DFT results

With r2SCAN, we obtain for a cubic CrSbSe(001) slab (space group P2₁3) (12.6 Å film) a mean nearest-neighbor separation of 2.574 angstrom, a film thickness t from the outermost nuclear positions of 11.19 angstrom and a minimum distance between any two atoms of 2.490 angstrom.
Calculations on an orthorhombic Cu₂SnS₂Se(110) slab (space group Cmc2₁) (11.6 Å film) with r2SCAN yield a mean nearest-neighbor separation of 2.307 angstrom, a film thickness t from the outermost nuclear positions of 9.824 angstrom and a minimum distance between any two atoms of 2.186 angstrom.
Calculations on a 2D sheet of monoclinic KOsOCl₄ (space group C2/m) (1 layer) with r2SCAN+D3(BJ) yield a mean nearest-neighbor separation of 2.319 angstrom, a vertical height h between the lowest and highest atoms of 3.328 angstrom, a length of lattice vector a of 3.678 angstrom and a unit cell dimension b of 7.236 angstrom.
Calculations on a CuAl2-type Cr₂B(100) slab (7.6 Å film) with r2SCAN (remark: doubtful) yield a mean nearest-neighbor separation of 2.123 angstrom, a film thickness t from the outermost nuclear positions of 6.985 angstrom and a minimum distance between any two atoms of 2.093 angstrom.
Calculations on a film with its surfaces parallel to the (010) planes of Mn₃Fe₂Co (about 8 Å thick (on the ordered crystal's own axes), with Ni for the outermost Mn) with PBEsol (remark: doubtful) yield a mean nearest-neighbor separation of 2.361 angstrom, a vertical height h between the lowest and highest atoms of 6.189 angstrom and a nearest-neighbour distance from a substitution site to the rest of the slab of 2.351 angstrom.
Calculations on a cubic PbSe₂(110) slab (space group Pa3̄) (5.1 Å film) with PBEsol yield a mean nearest-neighbor separation of 2.501 angstrom, a film thickness t from the outermost nuclear positions of 4.200 angstrom and a minimum distance between any two atoms of 2.350 angstrom.
With PBEsol, we obtain for a film with its surfaces parallel to the (010) planes of BeHg₄Te₅ (about 9 Å thick (on the ordered crystal's own axes), with S for the outermost Te) a mean nearest-neighbor separation of 2.465 angstrom, a vertical height h between the lowest and highest atoms of 6.466 angstrom and a nearest-neighbour distance from a substitution site to the rest of the slab of 2.060 angstrom.
With r2SCAN, we obtain for an orthorhombic Ba₂CaF₆(010) slab (space group Immm) (8.9 Å film) a mean nearest-neighbor separation of 2.359 angstrom, a film thickness t from the outermost nuclear positions of 8.739 angstrom and a minimum distance between any two atoms of 2.200 angstrom.
Calculations on a 2D sheet of O3-CoO₂ (1 layer) with r2SCAN+D3(BJ) yield a mean nearest-neighbor separation of 1.853 angstrom, a vertical height h between the lowest and highest atoms of 1.865 angstrom and a length of lattice vector a of 2.773 angstrom.
Calculations on a trigonal V₃CoNi₂Si₃(112̄0) slab (space group P3m1) (7.4 Å film) with r2SCAN yield a mean nearest-neighbor separation of 2.252 angstrom, a film thickness t from the outermost nuclear positions of 6.383 angstrom and a minimum distance between any two atoms of 2.106 angstrom.
With HSE06, we obtain for the (110) surface of BaGeP2 (space group I-42d) (20.3 Å film) a mean nearest-neighbor separation of 2.521 angstrom, a film thickness t from the outermost nuclear positions of 19.02 angstrom and a minimum distance between any two atoms of 2.168 angstrom.
With HSE06, we obtain for a rhombohedral KScSe₂(112̄0) slab (space group R3m) (17.7 Å film) a mean nearest-neighbor separation of 2.796 angstrom, a film thickness t from the outermost nuclear positions of 16.99 angstrom and a minimum distance between any two atoms of 2.542 angstrom.
Calculations on a hexagonal MnCo₃(112̄0) slab (space group P6̄m2) (4.9 Å film) with PBEsol yield a mean nearest-neighbor separation of 2.343 angstrom, a film thickness t from the outermost nuclear positions of 4.342 angstrom and a minimum distance between any two atoms of 2.310 angstrom.
With r2SCAN, we obtain for a rhombohedral CoPt₂Cu(112̄0) slab (space group R3m) (5.3 Å film) a mean nearest-neighbor separation of 2.466 angstrom, a film thickness t from the outermost nuclear positions of 4.034 angstrom and a minimum distance between any two atoms of 2.324 angstrom.
With r2SCAN, we obtain for a tetragonal BaRhPtIn₂(100) slab (space group P4/nmm) (7.0 Å film) a mean nearest-neighbor separation of 2.768 angstrom, a film thickness t from the outermost nuclear positions of 4.984 angstrom and a minimum distance between any two atoms of 2.557 angstrom.
With r2SCAN, we obtain for an orthorhombic Y₃CTe(110) slab (space group Cmcm) (14.6 Å film) a mean nearest-neighbor separation of 2.562 angstrom, a film thickness t from the outermost nuclear positions of 13.56 angstrom and a minimum distance between any two atoms of 2.240 angstrom.